{"formula": "W3MoTe8", "sg": "P63/mmc", "case": "temperature: 900, bands: hse06, carriers: electrons, doping: 19", "xc": "AMSET without the carriers' screening of phonons (r2SCAN's bands fitted to HSE06's, with spin-orbit coupling)", "rate at which polar phonons scatter electrons in the pure crystal at 900 K [per ps]": 19.2, "Seebeck coefficient with 10¹⁹ electrons per cm³ at 900 K by AMSET [μV/K]": -539}
{"formula": "tetragonal Ag2AlBTe4", "sg": "I-4, tetragonal", "case": "temperature: 900, bands: hse06, carriers: electrons, doping: 19", "xc": "AMSET without the carriers' screening of phonons (r2SCAN's bands fitted to HSE06's, with spin-orbit coupling)", "rate at which polar phonons scatter electrons in the pure crystal at 900 K [per ps]": 86.6, "Seebeck coefficient with 10¹⁹ electrons per cm³ at 900 K by AMSET [μV/K]": -404}
{"formula": "orthorhombic ZnSb2", "sg": "Pna2_1, orthorhombic", "case": "temperature: 900, bands: hse06, carriers: electrons, doping: 19", "xc": "AMSET without the carriers' screening of phonons (r2SCAN's bands fitted to HSE06's, with spin-orbit coupling)", "rate at which polar phonons scatter electrons in the pure crystal at 900 K [per ps]": 24.8, "Seebeck coefficient with 10¹⁹ electrons per cm³ at 900 K by AMSET [μV/K]": -435}